Task: estimate the r2SCAN result for dilute carbon on the silicon site in ordered TiGe$_{0.25}$Si$_{1.75}$ (I2$_{1}$2$_{1}$2$_{1}$).
Answer: ΔH$_{sol}$ at saturation 3.64 eV and volume change -5.7 Å³ per solute atom

Task: estimate the r2SCAN result for Al at infinite dilution in Ba$_{2}$ZrRuO$_{6}$ (Fm$\bar{3}$m) (remark: it replaces Ru).
Answer: ΔH$_{sol}$ at saturation -0.07 eV and volume change -5.4 Å³ per solute atom

Q: What does r2SCAN give for Te at infinite dilution in Al$_{8}$C$_{3}$N$_{4}$ (R$\bar{3}$m) (remark: it replaces N)?
A: The ΔH$_{sol}$ at saturation is 3.06 eV and the volume change is 22.6 Å³ per solute atom.

Task: estimate the r2SCAN result for a dilute Al solute in Sc2Rh5ZnB2 (P4/mbm) (remark: it replaces Zn).
Answer: ΔH$_{sol}$ at saturation -0.03 eV and volume change -0.1 Å³ per solute atom

Task: estimate the r2SCAN result for a dilute Cu solute in Hf2C (Fd-3m) (remark: it replaces C).
Answer: ΔH$_{sol}$ at saturation 3.20 eV and volume change 10.2 Å³ per solute atom

Q: What does r2SCAN give for Si at infinite dilution in TiFeP (Pnma) (remark: it replaces P)?
A: The ΔH$_{sol}$ at saturation is -0.07 eV and the volume change is 2.4 Å³ per solute atom.

Q: What does r2SCAN give for Mn at infinite dilution in LiYbSb (Pnma) (remark: it replaces Yb)?
A: The ΔH$_{sol}$ at saturation is 0.60 eV, the volume change is -8.0 Å³ per solute atom and the μ$_{solute}$ is 4.5 Bohr magnetons.

Q: What does r2SCAN give for Fe at infinite dilution in L12 Ni$_{3}$Pt (Pm$\bar{3}$m) (remark: it replaces Ni)?
A: The ΔH$_{sol}$ at saturation is 0.01 eV, the volume change is 1.6 Å³ per solute atom and the μ$_{solute}$ is 3.3 Bohr magnetons.

Task: estimate the r2SCAN result for Sn at infinite dilution in Pt$_{7}$Cu (Fm$\bar{3}$m) (remark: it replaces Cu).
Answer: ΔH$_{sol}$ at saturation 0.17 eV and volume change 7.1 Å³ per solute atom

Task: estimate the r2SCAN result for Y at infinite dilution in IrPdB (Fdd2) (remark: it replaces Pd).
Answer: ΔH$_{sol}$ at saturation 0.45 eV and volume change 9.1 Å³ per solute atom

Q: What does r2SCAN give for In at infinite dilution in HoMn$_{4}$Al$_{8}$ (I4/mmm) (remark: it replaces Al)?
A: The ΔH$_{sol}$ at saturation is 0.69 eV and the volume change is 7.7 Å³ per solute atom.

Q: What does r2SCAN give for dilute hafnium on the titanium site in titanium monosulfide (P$\bar{6}$m2)?
A: The ΔH$_{sol}$ at saturation is 0.12 eV and the volume change is 5.5 Å³ per solute atom.

Q: What does r2SCAN give for Mo at infinite dilution in TaW (Fd$\bar{3}$m) (remark: it replaces Ta)?
A: The ΔH$_{sol}$ at saturation is 0.12 eV and the volume change is -2.3 Å³ per solute atom.

Task: estimate the r2SCAN result for a dilute Ir solute in FeB-type TiSi (Pnma) (remark: it replaces Si).
Answer: ΔH$_{sol}$ at saturation 1.74 eV and volume change 6.5 Å³ per solute atom

Q: What does r2SCAN give for Mo at infinite dilution in ditungsten carbide (P$\bar{3}$1m) (remark: it replaces W)?
A: The ΔH$_{sol}$ at saturation is -0.21 eV and the volume change is 0.1 Å³ per solute atom.

Task: estimate the r2SCAN result for a dilute Sc solute on Mn's site in AlB2-type MnB2 (P6/mmm).
Answer: ΔH$_{sol}$ at saturation 1.12 eV and volume change 6.0 Å³ per solute atom

Q: What does r2SCAN give for dilute oxygen on the boron site in oP10-chromium tetraboride?
A: The ΔH$_{sol}$ at saturation is 5.52 eV and the volume change is 4.0 Å³ per solute atom.

Q: What does r2SCAN give for Cu at infinite dilution in ScNiSn (P$\bar{6}$2m) (remark: it replaces Ni)?
A: The ΔH$_{sol}$ at saturation is 0.25 eV and the volume change is 2.6 Å³ per solute atom.

Q: What does r2SCAN give for As at infinite dilution in Zr$_{3}$Ge (P4$_{2}$/n) (remark: it replaces Ge)?
A: The ΔH$_{sol}$ at saturation is -0.07 eV and the volume change is -1.4 Å³ per solute atom.

Q: What does r²SCAN+rVV10 give for a dilute solid solution of palladium in stannite Cu2HgSnTe4 (remark: it replaces Hg)?
A: The ΔH$_{sol}$ at saturation is 0.97 eV and the volume change is -17.4 Å³ per solute atom.

Q: What does r²SCAN+rVV10 give for Cu at infinite dilution in Hf$_{3}$Te$_{2}$ (I4/mmm) (remark: it replaces Hf)?
A: The ΔH$_{sol}$ at saturation is 1.36 eV and the volume change is -4.3 Å³ per solute atom.

Q: What does r2SCAN give for Cu at infinite dilution in antiperovskite Sc$_{3}$InN (Pm$\bar{3}$m) (remark: it replaces In)?
A: The ΔH$_{sol}$ at saturation is -0.04 eV and the volume change is -5.7 Å³ per solute atom.

Q: What does r2SCAN give for Co at infinite dilution in NiCu$_{3}$ (Pm$\bar{3}$m) (remark: it replaces Cu)?
A: The ΔH$_{sol}$ at saturation is 0.38 eV, the volume change is 0.3 Å³ per solute atom and the μ$_{solute}$ is 2.1 Bohr magnetons.

Q: What does r2SCAN give for Ga at infinite dilution in C38-type manganese aluminum germanide (remark: it replaces Al)?
A: The ΔH$_{sol}$ at saturation is 0.02 eV and the volume change is 0.7 Å³ per solute atom.

Q: What does r2SCAN give for W at infinite dilution in Co$_{2}$Al$_{5}$ (P6$_{3}$/mmc) (remark: it replaces Co)?
A: The ΔH$_{sol}$ at saturation is 1.45 eV and the volume change is 10.8 Å³ per solute atom.

Task: estimate the r²SCAN+rVV10 result for Pt at infinite dilution in In$_{3}$Te$_{4}$ (R$\bar{3}$m) (remark: it replaces In).
Answer: ΔH$_{sol}$ at saturation 0.62 eV and volume change -2.3 Å³ per solute atom

Q: What does r2SCAN give for a dilute Mg solute in TaRu7 (P-6m2) (remark: it replaces Ru)?
A: The ΔH$_{sol}$ at saturation is 1.33 eV and the volume change is 2.6 Å³ per solute atom.

Task: estimate the r2SCAN result for a dilute Al solute in AlB2-type MgB2 (P6/mmm) (remark: it replaces Mg).
Answer: ΔH$_{sol}$ at saturation 0.14 eV and volume change -3.7 Å³ per solute atom

Q: What does r2SCAN give for Ga at infinite dilution in Y$_{3}$Cu$_{4}$Ge$_{4}$ (Immm) (remark: it replaces Ge)?
A: The ΔH$_{sol}$ at saturation is 0.10 eV and the volume change is 0.7 Å³ per solute atom.

Task: estimate the r2SCAN result for a dilute Mg solute in B2 RuAl (Pm-3m) (remark: it replaces Ru).
Answer: ΔH$_{sol}$ at saturation 0.62 eV and volume change 5.6 Å³ per solute atom

Q: What does r2SCAN give for Si at infinite dilution in Hf$_{3}$AlN (Cmcm) (remark: it replaces Al)?
A: The ΔH$_{sol}$ at saturation is 0.17 eV and the volume change is -4.1 Å³ per solute atom.

Task: estimate the r2SCAN result for Fe at infinite dilution in Ni$_{3}$Rh$_{3}$S$_{8}$ (R$\bar{3}$m) (remark: it replaces Ni).
Answer: ΔH$_{sol}$ at saturation 0.07 eV, volume change 8.1 Å³ per solute atom and μ$_{solute}$ 3.1 Bohr magnetons